Computed values

According to PET-OMAD-S (machine-learned potential), Na4SnS4 (P-421c) (-1% uniaxial strain along [110]) has a volume of 23.3 Å³ per atom.
At the rSCAN level, FeNiGe2 (Pmc21) shows a density of states within about 0.2 eV of the Fermi level of 0.543 states/eV per atom, a spin polarisation near the Fermi level of -48.53 % and a largest spin moment on one atom of 1.971 μB.